Calculated properties

r²SCAN+rVV10 predicts that ordered K₀.₅Na₀.₅CeS₂ (Imma, no. 74) has an electron effective mass along [100] of 0.86 m_e, an electron effective mass m_e* along the b direction of 0.88 m_e and an electron effective mass m_e* along the c direction of 0.90 m_e.